DFT results

We ran DFT-PBE on ordered Ba₀.₅Sr₁.₅In₂O₅ [P1] and found that its formation energy is -2.09 eV/atom.

Measurements on Cr3Si (Pm-3n) find a formation enthalpy of -138 kJ/mol (298 K). We ran DFT-PBEsol on Cr3Si [Pm-3n] (remark: doubtful: it includes the strain energy of another functional's geometry) and found that its formation energy is -0.39 eV/atom.

We ran DFT-PBEsol on the (010) facet of ordered In₀.₆Al₀.₄P₀.₆As₀.₄ [Cm] (4.1 Å film) and found that its mean distance to the nearest neighbour is 2.393 Å, its distance between the film's outermost nuclei is 2.785 Å and its shortest distance between two atoms is 2.299 Å.

We ran DFT-PBEsol on ScInO3 [R3c] and found that its calculated smallest direct gap is 2.873 eV.

We ran HSE06@PBE on CaBiS₂F [P4/nmm] (remark: doubtful: the k-points may have missed a band edge, or a crossing of bands) and found that its calculated smallest direct gap is 1.159 eV.

We ran rVV10 on ordered W₀.₄Mo₀.₆S₀.₆Se₁.₄ [Cm] and found that its calculated smallest direct gap is 1.409 eV.

We ran HSE06@PBE on the (010) facet of SrCaSn [Pnma] (10.3 Å film) and found that its calculated band gap is 0.55 eV.

We ran revTPSS on InAlCTe [R3m] and found that its electron effective mass is 0.07 m_e.

When the (100) facet of Ti₂VMoN₂ [Imm2] (4.0 Å film) is calculated with DFT-PBEsol, the surface energy is 2.03 J/m2.

Experiment gives MoS2 (P63/mmc) an electron affinity of 4 eV. When a sheet of 3R-MoS2 [R3m] (4 layers) is calculated with DFT (LDA) (remark: doubtful), the electron affinity is 4.49 eV.

We ran DFT-PBE on V_{K}⁰ (next to 4 Br and 2 I) in ordered Cs₀.₂₅K₀.₅Rb₀.₂₅I₀.₅Br₀.₅ [I-4m2] (32-atom cell) and found that its mean outward shift of the defect site's first shell of neighbours is 0.230 Å and its largest shift of a host atom is 0.358 Å.

When the (11-20) facet of In₂NP [P3m1] (7.8 Å film) is calculated with PW91, the ionization potential is 5.26 eV.

We ran SevenNet-l3i5 (machine-learned potential) on Liᵢ⁰ in cubic SrF₂ (24-atom cell, F-rich) and found that its formation energy is 1.63 eV.

We ran DFT (LDA) on a 2D sheet of ordered W₀.₅Mo₀.₅Se₂ [Pmma] (2 layers) and found that its ionization potential is 5.26 eV.

When a sheet of tetragonal BiOI [P4/nmm] (3 layers) is calculated with PBE+D3(BJ), the cleavage energy is 0.31 J/m2.

We ran DFT (LDA) on a 2D sheet of TiSSe (remark: doubtful: the average over energy may be far from the value at the Fermi level itself, and can even change the other way) and found that its density of states within about 0.4 eV of the Fermi level is 0.251 states/eV per atom.